Computed values

compound & system & theory & remark & result \\
\hline
one-monolayer-thick SnS nanosheet adopting the SnS structure type & at +2% strain along the zigzag axis with the other axis held, relaxed from a polar start & HSE06 on r2SCAN+rVV10 geometries & not checked against measurements & computed VBM–CBM gap 2.33 eV \\
cubic zinc-blende Al$_{0.75}$Sc$_{0.25}$N with 8.33% of the cations substituted by B & stress-free, one quasi-random Al32Sc12B4N48 cell & HSE06 on r2SCAN+rVV10 geometries & this method missed its lab check & computed VBM–CBM gap (counting any defect levels) 3.14 eV \\
wurtzite Al0.75Sc0.25N with Zr on 6.25% of the cation sites and compensating vacancies on 2.08% of the cation sites & stress-free, one quasi-random Al32Sc12Zr3N48 cell, uniform polarization reversal through the layered hexagonal structure & HSE06 on r2SCAN+rVV10 geometries & - & computed VBM–CBM gap (at the transition state) 2.92 eV \\
antipolar orthorhombic (Pbca) HfO2 with Ti on 6.25% of the cation sites & clamped to the polar phase's (111) plane at +3% biaxial strain, in its own lowest orientation, one quasi-random Hf30Ti2O64 cell & HSE06 on r2SCAN+rVV10 geometries & not checked against measurements & computed VBM–CBM gap (counting any defect levels) 4.48 eV \\